rev-vdW-DF2 predicts that an ordered monolayer of the thiol C12H23F3S (R-SH → RS* + ½ H2, R = 12,12,12-trifluorododecyl) on bare Ni(111) (4.81 molecules per nm², 1 per cell) (remark: this kind of calculation missed its lab check; such tilts were far too large) has a tilt of the tails from the surface normal of 34 degrees. rev-vdW-DF2 predicts that an ordered monolayer of the carboxylic acid C7HF5O2 (R-COOH → RCOO* + ½ H2, R = pentafluorophenyl) on bare (100)-oriented TiN surface (2.8 × 10¹⁴ molecules/cm², 1 per cell) (remark: this kind of calculation missed its lab check; such tilts were far too large) has a tilt of the tails from the surface normal of 48 degrees. rev-vdW-DF2 gives an ordered monolayer of the sulfonic acid C10H5F17O3S (R-SO3H → RSO3* + ½ H2, R = 1H,1H,2H,2H-perfluorodecyl) on bare Cu(100) surface (2.63 × 10¹⁴ molecules/cm², 1 per cell) (remark: this kind of calculation missed its lab check; such tilts were far too large) a tilt of the tails from the surface normal of 52 degrees. rev-vdW-DF2 gives an ordered monolayer of the sulfonic acid C4H10O3S (R-SO3H → RSO3* + ½ H2, R = butyl) on bare Ir(111) surface (5.24 × 10¹⁴ molecules/cm², 1 per cell) (remark: this kind of calculation missed its lab check; such tilts were far too large) a tilt of the tails from the surface normal of 38 degrees.